r2SCAN+rVV10 gives Sr3Te2Br2 [I213, #199] a G of 9 GPa and an E-modulus of 23 GPa.

DFT (r2SCAN) gives Nb15Cu2Ba10Rb3O50 [Pm, #6] a G of 46 GPa and an E-modulus of 117 GPa.

r2SCAN+rVV10 predicts that CaCs4I6 [R-3c, #167] has a G of 7 GPa and an E-modulus of 18 GPa.

r2SCAN+rVV10 predicts that BiBa4Se3 [Pm-3m, #221] has a G of 18 GPa and an E-modulus of 47 GPa.